| Crystal | Symmetry | Case | Functional | Remark | Mean electron effective mass [electron masses] | experiment |
|---|---|---|---|---|---|---|
| ordered Hf0.25Ti0.25Zr0.5O2 | P-42m, No. 111 | +3% uniaxial strain along [001], other dimensions held | PBE | doubtful | 2.46 | - |
| ordered In0.5Ga0.5S0.5Se0.5 | P-6m2, No. 187 | - | LDA | - | 0.10 | - |
| SnTi2Ba3O9 | Cmmm, No. 65 | at 10 GPa | LDA | doubtful | 1.20 | - |
| ordered Ge1.5Si1.5N4 | C2, No. 5 | -2% biaxial strain in the (100) plane | PBEsol | - | 0.41 | - |
| ordered Ga0.75Al0.25P | Cm, No. 8 | -1.5% biaxial strain in the (001) plane | PBE | doubtful | 0.20 | - |
| ordered Mg0.5Cd0.5SnO3 | Cm, No. 8 | -1% uniaxial strain along [100] | r2SCAN | - | 0.25 | - |
| AlInCdO4 | Imma, No. 74 | +1.5% biaxial strain in the (001) plane | PBE | - | 0.21 | - |
| 2H-WTe2 | P63/mmc, No. 194 | - | PBE | - | 0.42 | - |
| SnSi5Ge6 | P-4m2, No. 115 | +3.38% shear strain between [110] and [001] | GLLB-SC | doubtful | 0.30 | - |
| beta-GaSe | - | - | r2SCAN+D3(BJ) | doubtful | 0.34 | electron mass 1.6 m_e (hexagonal, along c) |
| SnGeSiS6 | Cc, No. 9 | - | PBE | - | 0.57 | - |
| AlCuCl4 | Cmmm, No. 65 | - | PBE+D3(BJ) | - | 0.41 | - |